DFT results

Calculations on LaNiAl4Ge2 [R-3m] (+2% biaxial strain in the (0001) plane) with HISS+SOC yield a density of states within about 0.2 eV of the Fermi level of 0.172 states/eV per atom, an energy relative to the unstrained cell of 9.660 meV/atom and a mean in-plane stress, positive in tension of 3.885 GPa.